First-principles data

Compound & Space group & lab value & Method & Result \\
\hline
CuZnTeI & R3m & - & DFT (PBE) & volume 29.1 Å³ per atom \\
InF$_{3}$·3H$_{2}$O & Pc & - & HSE06 hybrid DFT & calculated least direct gap 6.79 eV \\
Ba$_{2}$MoO$_{3}$F$_{4}$ & Cc & - & r2SCAN meta-GGA & net magnetic moment 0.00 μB per atom \\
indium niobium bromide (In$_{2}$Nb$_{3}$Br$_{9}$) & C2/m & - & r2SCAN+rVV10 with independent particles and HSE06's gap & electronic permittivity by independent particles 7.57; spread of the onset of absorption between polarisations 0.03 eV; limiting solar efficiency of a film 50 nm thick 17.1 %; absorption coefficient at 589 nm 0.08 per μm \\
alpha-glycine (C2H5O2N) & P21/c & - & r2SCAN+D4 & net magnetic moment 0.00 μB per atom \\
TlAg2GaTe4 & I-4 & - & r2SCAN+rVV10 & volume 32.3 Å³ per atom \\
osarsite (OsAsS) & P21/c & optical gap = 1.3 eV (298 K, approximate, diffuse reflectance) & HSE06 hybrid DFT & calculated band gap 1.91 eV \\
LiBC & P6$_{3}$/mmc & - & HSE06 hybrid DFT & calculated least direct gap 1.95 eV \\
YAsTe4 & P4mm & - & r2SCAN+D4 & density 6.43 g/cm³; energy above competing phases 86 meV/atom; states at Fermi level 0.26 per eV per atom \\
Ba$_{2}$Al$_{2}$GeSi & Imm2 & - & PBEsol with the coupling to phonons & Sommerfeld coefficient γ 15.09 mJ/(mol K²) \\
strontium osmium boride (Sr$_{2}$Os$_{3}$B$_{5}$) & C2 & - & r2SCAN meta-GGA & density 9.08 g/cm³; energy above competing phases -34 meV/atom; cohesive energy 6.27 eV/atom; states at Fermi level 0.34 per eV per atom \\
calcium bismuth telluride (CaBiTe$_{2}$) & P4/mmm & - & isotropic Eliashberg theory in PBEsol & superconducting temperature by isotropic Eliashberg theory 2.5 K \\
Ba-Tl-Bi compound BaTl$_{6}$Bi & Fm-3m & - & r2SCAN+rVV10, for the best-conducting or the mean polarisation & energy of the lowest plasmon for the best-conducting or the mean polarisation 10.28 eV \\
PrAlO3 & R-3c & - & r2SCAN meta-GGA & density 6.69 g/cm³; energy above competing phases -98 meV/atom \\
Pb5Re2O12 & P-1 & - & DD-r2SCANH with spin-orbit coupling & excess of the least direct gap over the band gap by DD-r2SCANH 0.09 eV \\
potassium silver niobium sulfide (KAg$_{2}$NbS$_{4}$) & I-42m & - & DFT (PBE) & net magnetic moment 0.00 μB per atom \\